Simulation summary

[transition-state theory on r2SCAN+rVV10] clean (0001) facet of Ru, reaction [C3H5O]* + HfCl4 → Cl* + [C3H5O]HfCl3* at a full inhibitor layer of acetone (bound by acetone → C3H5O* + ½ H2; 4.4 per nm²), cell footprint 1.57 nm², gas pressure set to 10 Pa (remark: not checked against measurements; from a constrained structure, not a true saddle; the product can fall back, so it assumes a further step that takes 1 s; the top may be a constrained point on the way into the layer; with estimated vibrations): common logarithm of the net per-site reaction rate in s⁻¹ at 150 °C, competition from other reactions ignored = -3.0, common logarithm of the net per-site reaction rate in s⁻¹ at 250 °C, competition from other reactions ignored = -4.9, common logarithm of the net per-site reaction rate in s⁻¹ at 350 °C, competition from other reactions ignored = -6.2
[transition-state theory on optB88-vdW//r2SCAN+rVV10] a-HfO2 (6.7 OH/nm²), reaction [C4H10O3P]H* + HfI4 → [C4H10O3P]HfI3* + HI at a full inhibitor layer of butylphosphonic acid (bound by BuPO3H2 + OH* → PC4H10O3* + H2O; 3.3 per nm²), cell footprint 1.19 nm², gas pressure set to 10 Pa (remark: not checked against measurements; one patch of a glass that a learned potential made; with estimated vibrations): lg(k_des/s⁻¹) for gaseous product desorption, T = 250 °C = 9.9
[transition-state theory on optB88-vdW//r2SCAN+rVV10] bare TiN(100), reaction [C2H5S]* + Ru(tmm)(CO)3 → [C2H5S]Ru(tmm)(CO)2* + CO (Ru(tmm)(CO)3 = tricarbonyl(trimethylenemethane)ruthenium) at a full inhibitor layer of diethyl sulfide (bound by Et2S → C2H5S* + C2H5*; 2.2 per nm²), 1.78 nm² cell, gas at 10 Pa (remark: not checked against measurements; other bonds change too; the separated products may be too high; with estimated vibrations): E_a for desorption of the gaseous product (Arrhenius, 250 °C) = 0.40 eV, lg(k_des/s⁻¹) for gaseous product desorption, T = 250 °C = 12.0
[r2SCAN+rVV10] clean (110) facet of W, reaction MoCl5 → MoCl4* + Cl* at a full inhibitor layer of imidazole (bound by imidazole → C3H3N2* + ½ H2; 6.1 per nm²), 1.48 nm² surface unit cell (remark: not checked against measurements; the adsorbed precursor is ionized, so this holds only at about one per cell; the inhibitors move aside, over an unknown barrier): reaction barrier from the adsorbed state = 1.16 eV
[ωB97M-V//r2SCAN+rVV10] α-cristobalite SiO2(101) slab terminated with chlorine at 4.9 atoms/nm², reaction Cl* + HfCp(NMe2)3 → NMe2* + Hf(C5H5)Cl(NMe2)2 (HfCp(NMe2)3 = (cyclopentadienyl)tris(dimethylamido)hafnium), 1.63 nm² surface unit cell (remark: not checked against measurements): E(adsorbed products) − E(separated reactants) = -1.68 eV, overall reaction energy, separated reactants to separated products = -1.15 eV, product desorption energy = 0.53 eV